Calculated properties

aluminum nitride [P6$_3$mc], ordered Be-for-Al substitution (1 per 8 Al sites), WZ structure, P3m1 Al$_7$BeN$_8$ cell, charge state q = 0 by GGA-PBEsol (remark: may be of another magnetic state) → mean lattice constant a (of the host's cell) 3.097 Å, mean lattice constant c (of the host's cell) 4.902 Å